Simulation summary

Within DFT-r2SCAN, GaO (#44) is found to have a rate of change of the band gap with pressure of 107 meV/GPa, a calculated derivative of the band gap with respect to ln V of -7.96 eV, a calculated volume deformation potential of the minimum direct band gap of -8.16 eV and a B of 74.1 GPa.

Within DFT-r2SCAN, Ca2Pt2In3Sn (Cm) is found to have an abs. cross section per particle volume (small sphere in water, 400–700 nm) of 17 μm²/μm³ and an abs. cross section per particle volume (small sphere in water, 700–1350 nm) of 6.3 μm²/μm³.

Ag5(PO4)Te (P4/nmm) was studied in DFT-r2SCAN, where its K_0 equals 67 GPa.

Cs2RbAlCl6 (#225) was studied in r2SCAN+rVV10, where its energy separation between the two highest valence bands equals 0.00 eV.

Rb2NiSnBr6 (#225) was studied in DFT-HSE06, where its calculated electronic band gap equals 2.00 eV.

Within r2SCAN+rVV10, C6H7IN2S (#2) is found to have an electron effective mass m* of 2.90 m_e.

Within r2SCAN+rVV10, BaHgSbH (P3m1) is found to have an electron effective mass m* of 0.05 m_e.

Within DFT-r2SCAN, InGaAl2S6 (#15) is found to have an electron effective mass for density of states calculations of 0.36 m_e, a N_C (300 K) of 5.5e+18 cm^-3, a CB1–CB2 separation of 0.83 eV, an effective mass of holes of 2.0 m_e, a hole density-of-states effective mass of 2.3 m_e and a N_V (300 K) of 8.8e+19 cm^-3.

Within DFT-r2SCAN, VNi6Al (P4/mmm) is found to have an unscreened Drude plasma energy of 2.01 eV, a lowest plasmon frequency of 12.91 eV, a LSPR quality factor −ε′/ε″ (λ = 633 nm) of 0.35, a solar absorptance at zero transmittance of 32 %, a visible light transmittance of a 10 nm film of 12 % and a hyperbolic window width of 0.00 eV.

Within DFT-r2SCAN, LiBO2 (#14) is found to have an electron effective mass for density of states calculations of 0.67 m_e, a N_C (300 K) of 1.4e+19 cm^-3, a CB1–CB2 separation of 0.55 eV, an effective mass of holes of 3.4 m_e, a hole density-of-states effective mass of 5.4 m_e and a N_V (300 K) of 3.1e+20 cm^-3.

Hf3Zr3CrBi2 (#189) was studied in DFT-r2SCAN, where its average spin moment per Cr atom including induced moments equals 2.65 μB.

Within DFT-r2SCAN, Cr2NiPd8 (#12) is found to have a worst-axis ρ_0λ of 22.5 ×10⁻¹⁶ Ω m².